DFT results

triclinic C12H18Cu4I4N4 (space group #2) by r2SCAN+rVV10 -> mean Bader basin volume (N) 11.5 Å³, mean Bader basin volume (H) 6.2 Å³, mean Bader basin volume (Cu) 14.8 Å³, mean Bader basin volume (C) 8.8 Å³, mean Bader basin volume (I) 41.0 Å³
orthorhombic PdAu (space group #51) by r2SCAN -> mean Bader basin volume (Pd) 15.1 Å³, mean Bader basin volume (Au) 17.4 Å³
tetragonal NaLi2PS4 (space group #121) by r2SCAN -> mean Bader basin volume (Na) 10.3 Å³, mean Bader basin volume (Li) 3.7 Å³, mean Bader basin volume (P) 10.1 Å³, mean Bader basin volume (S) 33.0 Å³
Sr2Ge2Sb (space group P4/mbm) by r2SCAN+rVV10 -> mean Bader basin volume (Sr) 19.9 Å³, mean Bader basin volume (Ge) 30.1 Å³, mean Bader basin volume (Sb) 38.2 Å³
orthorhombic K3NbO(AsO4)2 (space group #62) by r2SCAN -> mean Bader basin volume (K) 19.7 Å³, mean Bader basin volume (Nb) 9.4 Å³, mean Bader basin volume (As) 8.2 Å³, mean Bader basin volume (O) 16.9 Å³
orthorhombic La4BiNTe (space group #63) by r2SCAN+rVV10 -> mean Bader basin volume (La) 25.8 Å³, mean Bader basin volume (Bi) 45.7 Å³, mean Bader basin volume (N) 14.8 Å³, mean Bader basin volume (Te) 42.0 Å³
rhombohedral AgInS2 (space group #160) by r2SCAN -> mean Bader basin volume (Ag) 22.7 Å³, mean Bader basin volume (In) 14.9 Å³, mean Bader basin volume (S) 25.1 Å³
triclinic C15H10N4 (space group #2) by r2SCAN+rVV10 -> mean Bader basin volume (C) 10.3 Å³, mean Bader basin volume (H) 6.8 Å³, mean Bader basin volume (N) 20.0 Å³